Relaxed structures from a DFT study of these cases:
- an O vacancy with added H near the interface of SiO2 on the polar faces of GaN
- an O vacancy near the interface of SiO2 on the polar faces of GaN

They can include metastable forms and reference structures, such as a clean host or a free molecule. Learned potentials proposed many of the starting structures, and made any amorphous part.

A periodic cell (Ga79H7N75O72Si33, charge +2, net moment 1 μB), relaxed in r2SCAN:
266
Lattice="11.4786 0 0 -0.4415 11.4701 0 0.483 -0.349 25.1699" pbc="T T T"
N 2.315 8.818 0.358
N 8.551 7.166 0.46
N 5.52 8.043 0.532
N 4.563 11.123 0.644
N 9.467 4.184 0.731
N 6.303 4.951 0.677
N 3.207 5.716 0.672
N 0.134 6.522 0.722
N 1.927 0.494 0.797
N 10.335 1.185 0.83
N 10.719 9.6 0.798
N 7.699 10.402 0.785
N 7.227 1.952 0.857
N 1.041 3.476 0.854
N 4.161 2.708 0.999
Ga 4.096 9.325 1.161
Ga 8.082 5.428 1.34
Ga 4.999 6.256 1.287
Ga 1.898 7.066 1.259
Ga 10.303 7.774 1.302
Ga 7.286 8.564 1.303
Ga 1.053 10.109 1.299
Ga 6.744 0.146 1.398
Ga 3.72 0.883 1.443
Ga 9.017 2.422 1.439
Ga 11.198 4.773 1.405
Ga 0.573 1.706 1.484
Ga 5.93 3.232 1.486
Ga 2.795 3.98 1.461
Ga 9.447 10.906 1.45
N 5.009 6.273 3.232
N 1.923 7.052 3.227
N 7.231 8.54 3.236
N 4.121 9.304 3.158
N 1.05 10.081 3.245
N 6.768 0.136 3.332
N 11.182 4.738 3.333
N 8.09 5.499 3.267
N 10.276 7.788 3.253
N 3.693 0.895 3.367
N 0.599 1.68 3.394
N 8.98 2.441 3.369
N 5.903 3.216 3.395
N 2.797 3.981 3.371
N 9.433 10.855 3.371
Ga 3.246 5.783 3.94
Ga 0.152 6.535 3.93
Ga 5.444 8.052 3.9
Ga 2.376 8.82 3.917
Ga 10.763 9.562 3.945
Ga 1.919 0.382 3.985
Ga 10.309 1.169 4.029
Ga 7.213 1.919 4.01
Ga 4.123 2.694 4.016
Ga 1.028 3.472 4.012
Ga 9.413 4.237 3.984
Ga 6.327 5.015 3.977
Ga 8.536 7.273 3.957
Ga 7.66 10.328 3.966
Ga 4.566 11.068 3.961
N 1.91 0.381 5.919
N 7.194 1.921 5.933
N 4.106 2.696 5.948
N 1.02 3.46 5.929
N 9.394 4.244 5.915
N 6.323 5.009 5.91
N 3.256 5.767 5.876
N 0.151 6.525 5.88
N 8.527 7.278 5.897
N 5.451 8.049 5.862
N 2.373 8.83 5.869
N 10.769 9.563 5.885
N 7.657 10.323 5.907
N 4.567 11.083 5.908
N 10.306 1.163 5.961
Ga 11.172 4.731 6.548
Ga 1.933 7.04 6.51
Ga 10.294 7.795 6.546
Ga 6.776 0.129 6.569
Ga 3.673 0.891 6.558
Ga 0.613 1.672 6.585
Ga 8.96 2.45 6.551
Ga 5.882 3.222 6.569
Ga 2.775 3.997 6.564
Ga 8.073 5.508 6.602
Ga 5.006 6.276 6.577
Ga 7.206 8.549 6.574
Ga 4.135 9.305 6.57
Ga 1.037 10.078 6.582
Ga 9.435 10.819 6.555
N 1.947 7.038 8.43
N 6.783 0.133 8.515
N 3.661 0.895 8.5
N 0.624 1.663 8.53
N 8.94 2.447 8.47
N 5.864 3.226 8.505
N 2.738 4.006 8.496
N 11.159 4.71 8.482
N 5.009 6.268 8.53
N 10.282 7.792 8.489
N 7.214 8.551 8.529
N 4.147 9.306 8.531
N 1.035 10.084 8.549
N 9.452 10.806 8.493
N 8.049 5.5 8.556
Ga 10.285 1.166 9.033
Ga 0.178 6.516 9.018
Ga 7.181 1.94 9.142
Ga 4.068 2.722 9.072
Ga 9.39 4.213 9.148
Ga 2.357 8.787 9.146
Ga 4.563 11.123 9.126
Ga 1.927 0.389 9.236
Ga 0.995 3.456 9.202
Ga 3.235 5.767 9.188
Ga 8.53 7.277 9.205
Ga 5.478 8.021 9.216
Ga 10.764 9.536 9.216
Ga 7.691 10.335 9.174
Ga 6.279 4.981 9.257
N 10.248 1.176 10.906
N 0.237 6.513 10.883
N 4.001 2.75 10.952
N 7.137 1.945 11.085
N 9.368 4.197 11.085
N 3.243 5.759 11.106
N 2.392 8.788 11.087
N 7.753 10.358 11.117
N 4.548 11.143 11.098
N 0.915 3.426 11.221
N 8.524 7.258 11.175
N 5.498 8.042 11.23
N 10.801 9.477 11.242
N 1.942 0.396 11.29
N 6.223 4.951 11.268
Ga 4.144 9.336 11.491
Ga 11.117 4.837 11.63
Ga 6.81 0.148 11.707
Ga 3.765 1.037 11.748
Ga 0.45 1.566 11.71
Ga 8.932 2.404 11.682
Ga 5.732 3.108 11.734
Ga 10.36 7.587 11.685
Ga 9.549 10.896 11.694
Ga 2.736 3.993 11.801
Ga 8.027 5.443 11.785
Ga 1.912 6.992 11.797
Ga 7.286 8.606 11.887
Ga 1.106 10.019 11.908
Ga 4.919 6.266 11.986
O 10.628 6.038 13.083
O 10.94 0.291 13.207
O 4.896 2.005 13.208
H 2.767 3.937 13.324
H 1.713 6.914 13.307
O 8.915 1.956 13.439
O 6.18 11.248 13.436
O 8.171 5.312 13.579
O 1.47 9.701 13.643
O 7.437 8.906 13.68
O 4.765 6.428 13.812
Si 9.801 0.897 14.269
Si 9.595 5.569 14.267
Si 7.066 10.314 14.4
Si 4.949 2.366 14.818
O 8.466 11.103 14.779
O 6.03 3.595 14.908
O 10.114 4.226 14.98
Si 2.344 9.467 14.958
O 3.531 10.588 14.958
O 3.074 8.029 15.056
Si 3.904 6.645 15.166
O 3.483 2.83 15.316
O 2.827 5.42 15.335
O 9.605 6.797 15.327
O 10.554 1.65 15.485
O 0.958 3.467 15.684
O 6.084 10.169 15.699
O 5.418 1.138 15.755
Si 10.87 3.175 15.943
Si 2.482 3.953 15.914
Si 4.728 11.014 15.967
O 7.35 5.787 16.084
Si 6.755 4.259 16.2
O 1.434 9.668 16.271
Si 8.487 6.904 16.475
O 4.767 6.722 16.588
O 7.885 3.239 16.733
O 8.11 8.473 16.688
O 10.37 9.906 16.845
O 5.613 4.377 17.355
Si 0.372 9.594 17.447
O 10.337 3.315 17.492
O 2.636 4.011 17.507
Si 8.907 9.636 17.496
O 4.237 10.715 17.494
O 7.952 10.927 17.716
Si 5.244 5.866 17.901
O 9.078 6.462 17.924
Si 8.809 3.159 18.067
O 0.402 8.115 18.144
O 0.784 10.721 18.562
O 6.564 6.359 18.776
O 8.55 1.778 18.858
Si 2.676 4.816 18.88
Si 4.792 -0.16 18.984
Si 7.903 0.311 19.015
O 4.016 5.732 18.955
O 9.3 9.195 19.025
O 3.841 1.153 19.12
O 8.355 4.316 19.127
O 1.376 5.766 19.088
Si 8.115 5.92 19.107
O 6.308 0.341 19.209
Si 0.926 7.28 19.42
O 2.719 3.621 19.968
O 2.256 8.034 19.975
Si 1.063 -0.222 20.081
O 3.933 10.146 20.102
Si 3.003 2.052 20.174
O 1.571 1.296 20.321
Si 9.31 10.098 20.374
O 8.007 11.044 20.37
O 8.62 6.541 20.531
O 10.563 11.106 20.53
O 11.238 7.219 20.573
Si 2.738 9.302 20.824
O 1.501 10.299 21.067
Si 9.79 7.398 21.256
O 3.952 2.073 21.5
O 9.36 8.937 21.495
O 3.11 8.639 22.335
H 4.477 8.482 22.728
O 9.885 6.86 22.836
Si 4.252 2.497 22.994
O 5.368 8.69 23.179
O 5.794 2.891 23.354
O 5.053 5.648 23.544
O 2.46 6.16 23.511
O 7.231 6.458 23.488
O 9.87 2.304 23.582
O 3.304 3.664 23.64
O 11.341 4.594 23.616
O 0.739 8.021 23.607
O 1.133 1.125 23.669
O 8.712 4.694 23.732
O 9.647 10.698 23.681
O 7.478 -0.211 23.757
O 3.794 1.131 23.835
Si 2.189 8.689 23.752
O 7.783 8.709 23.809
O 1.988 10.292 23.754
Ga 5.244 10.873 23.798
Ga 6.496 4.52 23.925
Ga 0.669 6.201 23.929
Si 8.818 6.372 23.92
Ga 10.848 0.843 24.04
Si 6.421 7.803 23.997
Si 10.059 3.781 24.124
Si 3.604 5.216 24.065
Si 2.4 0.341 24.221
Si 8.202 10.242 24.182
H 11.16 9.256 24.943
H 7.7 1.578 25.003
H 1.538 3.093 25.001
H 4.716 2.331 25.164

A periodic cell (Ga79H7N75O72Si33, charge +1), relaxed in r2SCAN:
266
Lattice="11.4786 0 0 -0.4415 11.4701 0 0.483 -0.349 25.1699" pbc="T T T"
N 2.293 8.871 0.378
N 8.466 7.25 0.506
N 4.581 11.135 0.602
N 9.396 4.224 0.669
N 6.249 4.918 0.708
N 3.224 5.81 0.666
N 0.115 6.522 0.702
N 5.413 8.023 0.728
N 1.891 0.505 0.831
N 1.014 3.51 0.827
N 10.711 9.607 0.815
N 7.72 10.385 0.823
N 10.316 1.223 0.884
N 7.201 1.954 0.867
N 4.123 2.765 0.951
Ga 4.072 9.375 1.221
Ga 8.02 5.468 1.256
Ga 1.87 7.115 1.274
Ga 10.244 7.788 1.279
Ga 7.199 8.587 1.337
Ga 1.026 10.137 1.317
Ga 6.754 0.144 1.375
Ga 3.721 0.922 1.357
Ga 8.978 2.466 1.421
Ga 2.772 4.038 1.398
Ga 11.126 4.77 1.364
Ga 5.019 6.227 1.418
Ga 0.561 1.74 1.501
Ga 5.894 3.221 1.508
Ga 9.447 10.929 1.489
N 8.058 5.523 3.239
N 1.894 7.077 3.235
N 10.25 7.806 3.244
N 4.084 9.343 3.213
N 6.75 0.148 3.33
N 3.678 0.922 3.323
N 2.766 4.015 3.332
N 11.147 4.756 3.307
N 4.985 6.275 3.33
N 7.19 8.566 3.281
N 1.023 10.1 3.265
N 0.582 1.709 3.411
N 8.951 2.468 3.368
N 5.873 3.221 3.418
N 9.415 10.877 3.406
Ga 0.117 6.551 3.914
Ga 8.502 7.286 3.943
Ga 5.412 8.08 3.931
Ga 2.346 8.847 3.937
Ga 1.912 0.408 3.967
Ga 10.286 1.201 4.025
Ga 7.191 1.927 4.004
Ga 4.085 2.715 3.992
Ga 1.004 3.505 3.991
Ga 9.374 4.267 3.961
Ga 6.323 5.016 3.992
Ga 3.209 5.795 3.955
Ga 10.74 9.575 3.95
Ga 7.634 10.346 3.976
Ga 4.543 11.108 3.959
N 1.894 0.401 5.913
N 7.174 1.935 5.936
N 4.076 2.717 5.939
N 0.999 3.484 5.918
N 9.371 4.265 5.906
N 6.307 5.021 5.928
N 3.225 5.783 5.891
N 0.126 6.542 5.873
N 8.505 7.295 5.898
N 5.424 8.07 5.893
N 2.348 8.848 5.889
N 10.747 9.578 5.896
N 7.635 10.343 5.924
N 4.545 11.11 5.917
N 10.285 1.185 5.964
Ga 8.938 2.472 6.542
Ga 11.148 4.749 6.535
Ga 1.905 7.058 6.513
Ga 10.27 7.811 6.542
Ga 6.755 0.148 6.572
Ga 3.651 0.914 6.556
Ga 0.594 1.693 6.568
Ga 5.858 3.233 6.56
Ga 2.75 4.013 6.561
Ga 8.056 5.527 6.6
Ga 4.984 6.29 6.577
Ga 7.187 8.566 6.576
Ga 4.111 9.331 6.577
Ga 1.015 10.101 6.581
Ga 9.414 10.84 6.551
N 1.928 7.056 8.435
N 6.764 0.149 8.524
N 3.643 0.913 8.504
N 0.607 1.681 8.521
N 8.921 2.465 8.466
N 5.844 3.238 8.503
N 2.719 4.021 8.497
N 11.141 4.726 8.475
N 4.989 6.283 8.536
N 10.263 7.809 8.491
N 7.197 8.567 8.537
N 4.127 9.325 8.545
N 9.435 10.822 8.496
N 8.034 5.518 8.558
N 1.017 10.103 8.553
Ga 10.269 1.184 9.023
Ga 0.159 6.531 9.01
Ga 7.165 1.957 9.138
Ga 4.05 2.739 9.071
Ga 9.373 4.229 9.139
Ga 2.336 8.806 9.149
Ga 4.545 11.142 9.13
Ga 1.909 0.408 9.234
Ga 0.976 3.471 9.193
Ga 6.264 4.994 9.247
Ga 3.215 5.783 9.185
Ga 8.513 7.293 9.205
Ga 5.46 8.037 9.214
Ga 10.748 9.553 9.214
Ga 7.674 10.351 9.174
N 10.234 1.191 10.898
N 0.224 6.528 10.874
N 3.987 2.767 10.953
N 7.125 1.96 11.085
N 9.357 4.211 11.076
N 3.228 5.773 11.105
N 2.375 8.805 11.095
N 7.74 10.373 11.12
N 4.535 11.158 11.109
N 0.902 3.438 11.214
N 8.511 7.274 11.18
N 5.484 8.056 11.235
N 10.791 9.492 11.25
N 1.929 0.412 11.291
N 6.215 4.962 11.258
Ga 4.129 9.349 11.491
Ga 11.106 4.849 11.616
Ga 6.799 0.164 11.71
Ga 3.75 1.054 11.747
Ga 0.434 1.579 11.711
Ga 8.921 2.42 11.676
Ga 5.721 3.124 11.73
Ga 10.349 7.601 11.68
Ga 9.538 10.913 11.685
Ga 2.719 4.007 11.8
Ga 8.017 5.455 11.779
Ga 1.895 7.005 11.794
Ga 7.272 8.622 11.891
Ga 1.095 10.038 11.924
Ga 4.912 6.271 11.973
O 10.629 6.044 13.069
O 10.955 0.324 13.192
O 4.888 2.028 13.205
H 2.736 3.951 13.325
H 1.687 6.927 13.303
O 6.635 -0.183 13.446
O 8.927 1.98 13.436
O 8.177 5.31 13.57
O 7.415 8.927 13.686
O 1.471 9.749 13.666
O 4.791 6.36 13.802
Si 9.816 0.92 14.26
Si 9.601 5.574 14.255
Si 7.073 10.343 14.406
Si 4.96 2.398 14.812
O 8.492 11.113 14.757
O 6.055 3.615 14.883
O 3.153 8.054 14.942
O 10.128 4.236 14.971
Si 2.381 9.475 14.952
O 3.544 10.62 14.97
Si 3.932 6.651 15.142
O 3.5 2.876 15.318
O 9.623 6.811 15.302
O 2.825 5.459 15.362
O 10.572 1.668 15.478
O 0.971 3.491 15.688
O 6.103 10.216 15.715
O 5.43 1.176 15.75
Si 10.883 3.193 15.942
Si 2.492 3.982 15.931
Si 4.739 11.055 15.982
O 7.37 5.812 16.057
Si 6.775 4.284 16.176
O 1.517 9.558 16.305
Si 8.513 6.922 16.458
O 4.79 6.762 16.559
O 7.898 3.262 16.719
O 8.168 8.498 16.671
O 10.473 9.867 16.859
O 5.62 4.41 17.316
O 10.346 3.335 17.485
O 2.638 4.015 17.526
Si 0.468 9.577 17.5
Si 8.996 9.633 17.494
O 4.24 10.769 17.498
O 8.078 10.951 17.697
Si 5.266 5.9 17.87
O 9.105 6.46 17.895
Si 8.816 3.177 18.06
O 0.485 8.142 18.287
O 0.896 10.766 18.539
O 6.587 6.393 18.726
O 8.566 1.795 18.847
Si 2.726 4.816 18.9
O 4.044 5.765 18.924
Si 4.866 -0.209 19.025
Si 7.992 0.297 19.01
O 9.363 9.177 19.017
O 8.356 4.337 19.109
Si 8.129 5.944 19.084
O 6.401 0.255 19.184
O 1.427 5.751 19.16
O 3.973 1.132 19.266
Si 0.972 7.256 19.549
O 2.84 3.639 20
O 4.006 10.021 20.025
Si 1.181 -0.187 20.072
O 2.281 7.972 20.178
O 1.657 1.341 20.333
Si 3.12 2.067 20.281
Si 9.42 10.087 20.363
O 8.131 11.053 20.357
O 8.607 6.586 20.491
O 10.678 11.092 20.493
O 11.249 7.096 20.657
Si 2.844 9.299 20.91
O 1.639 10.363 21.05
Si 9.785 7.349 21.297
O 9.496 8.931 21.48
O 3.989 2.199 21.64
O 5.296 0.017 22.382
O 3.171 8.771 22.442
H 2.56 4.977 22.57
Si 4.849 1.496 22.798
O 9.708 6.777 22.858
O 4.938 4.592 23.395
O 2.505 5.483 23.398
O 6.054 2.313 23.522
O 11.176 4.577 23.521
O 0.966 7.789 23.534
O 5.503 8.841 23.468
O 9.82 2.262 23.575
O 8.419 4.449 23.599
O 1.119 1.253 23.724
O 6.989 6.548 23.665
O 7.723 -0.293 23.764
O 8.249 8.652 23.79
Si 2.214 8.774 23.763
O 1.698 10.301 23.803
Ga 5.552 10.617 23.787
O 9.884 10.674 23.795
Ga 6.635 4.067 23.911
Ga 0.601 6.069 23.94
Si 8.528 7.081 23.943
O 3.695 1.152 23.952
Si 9.838 3.792 24.02
Ga 10.858 0.904 24.085
Si 4.052 5.691 24.114
Si 5.666 7.437 24.145
Si 8.423 10.179 24.221
Si 2.327 0.364 24.251
H 7.643 1.577 25.011
H 1.465 3.062 24.978
H 11.124 9.362 24.968
H 4.685 2.423 25.107

A periodic cell (Ga79H7N75O72Si33, charge +1), relaxed in r2SCAN:
266
Lattice="11.4786 0 0 -0.4415 11.4701 0 0.483 -0.349 25.1699" pbc="T T T"
N 2.302 8.869 0.373
N 8.47 7.259 0.499
N 4.604 11.129 0.63
N 9.41 4.227 0.681
N 6.272 4.918 0.721
N 3.261 5.808 0.706
N 0.135 6.53 0.701
N 5.426 8.047 0.701
N 1.909 0.507 0.823
N 1.037 3.515 0.824
N 10.725 9.615 0.815
N 7.736 10.393 0.827
N 10.328 1.226 0.885
N 7.216 1.952 0.877
N 4.143 2.761 0.959
Ga 4.07 9.363 1.244
Ga 8.039 5.471 1.258
Ga 1.887 7.09 1.27
Ga 10.271 7.782 1.259
Ga 7.218 8.588 1.337
Ga 1.039 10.139 1.321
Ga 6.786 0.151 1.414
Ga 3.726 0.932 1.375
Ga 8.997 2.475 1.426
Ga 2.793 4.046 1.406
Ga 11.146 4.784 1.35
Ga 5.03 6.217 1.422
Ga 0.575 1.75 1.493
Ga 5.91 3.226 1.518
Ga 9.467 10.934 1.494
N 8.074 5.527 3.244
N 1.91 7.079 3.242
N 10.263 7.809 3.237
N 4.097 9.343 3.218
N 6.765 0.149 3.349
N 3.692 0.921 3.331
N 2.783 4.013 3.342
N 11.164 4.757 3.303
N 5.006 6.282 3.335
N 7.202 8.569 3.278
N 1.038 10.102 3.267
N 0.597 1.71 3.406
N 8.966 2.469 3.373
N 5.887 3.222 3.427
N 9.429 10.878 3.409
Ga 0.13 6.552 3.908
Ga 8.52 7.289 3.941
Ga 5.429 8.079 3.939
Ga 2.354 8.843 3.942
Ga 10.753 9.572 3.949
Ga 1.921 0.41 3.972
Ga 10.301 1.203 4.027
Ga 7.208 1.934 4.016
Ga 4.099 2.718 4
Ga 1.017 3.508 3.99
Ga 9.393 4.271 3.96
Ga 6.34 5.02 3.995
Ga 3.225 5.798 3.956
Ga 7.652 10.344 3.985
Ga 4.555 11.108 3.971
N 1.905 0.401 5.915
N 7.187 1.935 5.944
N 4.089 2.715 5.945
N 1.011 3.483 5.919
N 9.384 4.264 5.907
N 6.319 5.021 5.932
N 3.239 5.783 5.894
N 0.138 6.542 5.872
N 8.516 7.296 5.898
N 5.437 8.071 5.898
N 2.359 8.848 5.893
N 10.76 9.578 5.895
N 7.648 10.342 5.929
N 4.556 11.108 5.923
N 10.298 1.185 5.965
Ga 8.952 2.472 6.545
Ga 11.16 4.75 6.535
Ga 1.915 7.056 6.513
Ga 10.282 7.81 6.541
Ga 6.767 0.148 6.576
Ga 3.662 0.914 6.56
Ga 0.606 1.694 6.572
Ga 5.87 3.234 6.564
Ga 2.761 4.013 6.562
Ga 8.069 5.526 6.6
Ga 4.995 6.29 6.579
Ga 7.201 8.564 6.58
Ga 4.122 9.329 6.583
Ga 1.026 10.101 6.584
Ga 9.428 10.84 6.553
N 1.937 7.055 8.437
N 6.774 0.147 8.527
N 3.652 0.911 8.507
N 0.617 1.678 8.524
N 8.931 2.462 8.468
N 5.854 3.236 8.506
N 2.728 4.02 8.498
N 11.151 4.724 8.475
N 4.999 6.282 8.537
N 10.273 7.807 8.49
N 7.207 8.565 8.54
N 4.136 9.323 8.548
N 9.445 10.821 8.497
N 8.044 5.516 8.559
N 1.026 10.101 8.555
Ga 10.279 1.183 9.025
Ga 0.168 6.529 9.011
Ga 7.174 1.955 9.14
Ga 4.059 2.737 9.071
Ga 9.383 4.227 9.14
Ga 4.554 11.14 9.132
Ga 1.917 0.405 9.237
Ga 0.986 3.469 9.194
Ga 6.273 4.992 9.248
Ga 3.224 5.781 9.185
Ga 8.523 7.29 9.205
Ga 5.469 8.034 9.216
Ga 2.345 8.803 9.152
Ga 10.756 9.551 9.215
Ga 7.684 10.349 9.175
N 10.242 1.188 10.901
N 0.229 6.524 10.876
N 3.993 2.763 10.953
N 7.132 1.957 11.086
N 9.364 4.206 11.076
N 3.233 5.77 11.104
N 2.382 8.802 11.1
N 7.748 10.369 11.12
N 4.541 11.155 11.108
N 0.908 3.435 11.215
N 8.518 7.268 11.179
N 5.49 8.052 11.234
N 10.796 9.488 11.247
N 1.936 0.408 11.295
N 6.22 4.959 11.258
Ga 4.138 9.347 11.492
Ga 11.112 4.846 11.618
Ga 6.805 0.161 11.709
Ga 0.442 1.577 11.711
Ga 8.928 2.416 11.678
Ga 5.726 3.12 11.729
Ga 10.355 7.598 11.681
Ga 9.544 10.909 11.687
Ga 3.757 1.05 11.751
Ga 2.727 4.004 11.798
Ga 8.022 5.45 11.776
Ga 1.901 7.001 11.795
Ga 7.279 8.616 11.886
Ga 1.097 10.033 11.924
Ga 4.917 6.268 11.973
O 10.63 6.035 13.072
O 10.953 0.314 13.196
O 4.885 2.009 13.202
H 2.748 3.942 13.321
H 1.687 6.918 13.301
O 8.922 1.967 13.436
O 6.194 11.273 13.442
O 8.176 5.294 13.566
O 7.421 8.913 13.681
O 1.438 9.727 13.67
O 4.785 6.364 13.801
Si 9.811 0.908 14.261
Si 9.598 5.563 14.254
Si 7.073 10.328 14.4
Si 4.947 2.38 14.809
O 8.488 11.1 14.758
O 6.038 3.6 14.878
O 3.127 8.038 14.947
Si 2.361 9.461 14.947
O 3.534 10.599 14.94
O 10.121 4.227 14.975
Si 3.912 6.637 15.135
O 3.486 2.856 15.309
O 2.809 5.439 15.331
O 9.61 6.802 15.297
O 10.559 1.654 15.483
O 5.412 1.153 15.747
O 0.959 3.471 15.686
O 6.094 10.194 15.701
Si 10.871 3.18 15.945
Si 2.479 3.969 15.918
O 7.345 5.81 16.042
Si 4.727 11.027 15.957
Si 6.757 4.28 16.167
O 1.51 9.565 16.308
Si 8.492 6.914 16.446
O 4.758 6.743 16.559
O 7.887 3.263 16.706
O 8.153 8.492 16.66
O 10.462 9.856 16.854
O 5.604 4.396 17.309
O 10.328 3.318 17.488
O 2.635 4.023 17.506
Si 0.454 9.561 17.498
Si 8.982 9.626 17.483
O 4.223 10.714 17.469
O 8.059 10.942 17.684
Si 5.237 5.881 17.869
O 9.08 6.449 17.884
Si 8.794 3.17 18.054
O 0.479 8.12 18.271
O 0.877 10.739 18.553
O 6.561 6.383 18.716
O 8.522 1.788 18.834
Si 2.707 4.791 18.901
O 4.022 5.746 18.93
Si 4.832 -0.232 18.984
Si 7.96 0.285 18.992
O 9.345 9.175 19.008
O 8.334 4.329 19.103
O 1.397 5.72 19.143
Si 8.103 5.936 19.073
O 6.366 0.225 19.166
O 3.926 1.098 19.192
Si 0.942 7.219 19.534
O 2.821 3.585 19.957
O 3.961 10.013 20.017
Si 1.149 -0.215 20.084
O 2.261 7.926 20.171
Si 3.12 2.033 20.251
O 8.093 11.044 20.343
O 1.671 1.288 20.372
Si 9.388 10.086 20.353
O 8.572 6.591 20.473
O 10.639 11.1 20.488
O 11.212 7.097 20.632
Si 2.793 9.27 20.865
O 1.568 10.286 21.062
Si 9.753 7.349 21.283
O 9.458 8.933 21.472
O 4.067 2.138 21.557
O 3.203 8.745 22.428
O 5.252 -0.041 22.454
Si 4.853 1.491 22.786
O 9.665 6.785 22.833
H 4.571 8.792 22.827
O 5.431 8.818 23.402
O 6.087 2.273 23.496
O 4.935 4.555 23.464
O 2.511 5.686 23.459
O 0.886 7.862 23.546
O 9.827 2.277 23.587
O 8.415 4.451 23.619
O 11.165 4.628 23.552
O 6.985 6.547 23.644
O 7.745 -0.305 23.745
O 1.114 1.23 23.716
O 8.185 8.653 23.799
Si 2.179 8.76 23.781
O 1.807 10.323 23.77
O 9.894 10.667 23.793
O 3.68 1.229 23.937
Ga 6.634 4.044 23.92
Ga 0.765 6.043 23.908
Si 8.525 7.08 23.937
Ga 5.576 10.707 23.892
Si 9.853 3.815 24.025
Ga 10.856 0.91 24.087
Si 3.968 5.652 24.094
Si 2.347 0.385 24.244
Si 5.641 7.341 24.162
Si 8.442 10.171 24.228
H 7.664 1.582 25.021
H 1.5 3.086 24.973
H 11.143 9.358 24.967
H 4.684 2.424 25.114
